Computed values

formula & symmetry & case & method & remark & result \\
\hline
KGaGe & P6$_{3}$/mmc, #194 & - & WC & - & formation energy from the elements -0.24 eV per atom \\
Sn$_{2}$Si$_{7}$C & R3m, #160 & - & r²SCAN & without LO-TO splitting & highest-frequency Γ mode without LO–TO splitting 723 cm-1 \\
AgAl$_{7}$ & Fm$\bar{3}$m, #225 & - & PBEsol+SOC & - & DOS within ~0.2 eV of E$_{F}$ 0.304 states/eV per atom \\
Na3HgF6 & R3 & at 16 GPa & vdW-DF-cx & doubtful: a missing or small moment may come from starting with too little spin, or none & calculated band gap E$_{g}$ 0.00 eV \\
HfIn$_{2}$Zn & I$\bar{4}$m2, #119 & - & HISS & - & minimum optical phonon frequency ω$_{min}$ at the Γ point (imaginary modes negative) 54.99 cm-1 \\
Zr$_{2}$Ru$_{3}$In & P4/mmm, #123 & on the lattice of Ta2Ru3In & HISS+SOC & - & DOS within ~0.2 eV of E$_{F}$ 0.286 states/eV per atom \\
VPd$_{7}$ & I4/mmm, #139 & +2% uniaxial strain along [110], other dimensions held & GGA-PBEsol & - & minimum optical phonon frequency ω$_{min}$ at the Γ point (imaginary modes negative) 92.84 cm-1 \\
PtPd$_{2}$ & P$\bar{3}$m1, #164 & +3% biaxial strain in the (0001) plane, other dimensions held & PBEsol+DMFT & - & calculated band gap E$_{g}$ 0.00 eV \\
Zr$_{4}$RhIn & P4/mmm, #123 & - & HSE & - & calculated band gap E$_{g}$ 0.00 eV \\
Sc2RuNi & Fm-3m & - & PET-OMat-S (machine-learned potential) & - & mean atomic volume 16.2 Å3/atom \\
Ru$_{2}$CuAl$_{3}$ & Cmmm, #65 & - & HSE & - & mean atomic volume 13.1 Å3/atom \\
MgNb$_{2}$Ni$_{3}$ & P4/mmm, #123 & - & PBEsol+SOC & - & calculated band gap E$_{g}$ 0.00 eV \\
CsMgAgS2 & Cmme & +3% biaxial strain in the (010) plane & HISS+SOC & without LO-TO splitting & highest-frequency Γ mode without LO–TO splitting 375 cm-1 \\
Hf$_{6}$Nb$_{2}$WIn$_{3}$ & Cmmm, #65 & - & HSE & - & calculated band gap E$_{g}$ 0.00 eV \\
Ba$_{2}$Bi$_{2}$O$_{5}$ & P2$_{1}$/c, #14 & - & r²SCAN & - & formation energy from the elements -2.09 eV per atom \\
TiGaB & P$\bar{6}$m2, #187 & +0.5% biaxial strain in the (0001) plane & r²SCAN & - & minimum optical phonon frequency ω$_{min}$ at the Γ point (imaginary modes negative) 95.44 cm-1 \\